First-principles data

CuLa3GeS7 (P6_3), P(S) (site 2 of 3), site fraction 1/14 by hybrid DFT (HSE06) -> computed widest gap near the Fermi level 1.240 eV, computed gap between filled and empty levels 0.714 eV, net spin moment of the cell 1 μB, largest spin moment on one atom 0.265 μB; vs observed: undoped CuLa3GeS7 (hexagonal, P63): band gap 2.57 eV (approximate)
TiMoCN (P63mc), P substituting for N, 1 in 8 by DFT-PBEsol -> lattice constant a 2.924 Å, lattice constant c 11.18 Å, mean distance from the doped site to its 6 nearest neighbours 2.336 Å, change in volume per atom 3.372 %
AlNi4Fe3 (I4/mmm) by DFT-PBEsol -> net magnetic moment 1.14 μB/atom
tantalum pentoxide (Cmcm), H(i)^{0}, 42-atom supercell, O-rich conditions by r2SCAN+D3(BJ)-ATM -> formation energy 0.39 eV
Ba2Sr3InGa5 (P-6m2), Pb substituting for Ga (3-fold site), 1 in 20 by DFT (LDA) -> density of states within about 0.4 eV of the Fermi level 0.574 states/eV per atom
PtTi(110) surface (P4/mmm), slab thickness = 9.8 Å by DFT (r2SCAN) -> density of states within about 0.2 eV of the Fermi level 1.273 states/eV per atom
HgAg2GeSeTe3 (Cm) by DFT (r2SCAN) -> shortest distance between two atoms 2.378 Å
Sn3Ge3Si (Cm), Ge(Si)^{0} (site 1 of 2), cell size N_atoms = 42 by hybrid DFT (HSE06) -> computed gap between filled and empty levels 0.083 eV
Hg3CdS2Te2(11-20) surface (R3m), slab thickness = 8.7 Å by MACE-MPA-0+D3(BJ) (machine-learned potential) -> surface energy 0.24 J/m2
Sn4GeTe5(11-20) surface (R-3m), slab thickness = 4.4 Å by DFT-PBEsol -> surface energy 0.27 J/m2
AlNi2Nb (P6_3/mmc) by DFT (r2SCAN) -> lattice constant a 4.019 Å, lattice constant c 7.669 Å
Ru3RhAl4 (I4/mmm), (100) surface, 6.3 Å film by HISS (remark: doubtful) -> density of states within about 0.2 eV of the Fermi level 0.265 states/eV per atom
cadmium diarsenide (I4_122), Bi(As), site fraction 1/16 by DFT-PBEsol -> computed gap between filled and empty levels 0.155 eV
In2Mg4N(110) surface (I4_1/amd), slab thickness = 4.6 Å by hybrid DFT (HSE06) -> work function 3.70 eV
Cu8AgPt3(001) surface (C2/m), slab thickness = 6.4 Å by r2SCAN+rVV10 (remark: doubtful) -> density of states within about 0.2 eV of the Fermi level 0.334 states/eV per atom
calcite calcium carbonate, B(C), site fraction 1/8 by RS-DDH -> computed widest gap near the Fermi level 5.716 eV, computed gap between filled and empty levels 3.400 eV, net spin moment of the cell 1 μB, largest spin moment on one atom 0.255 μB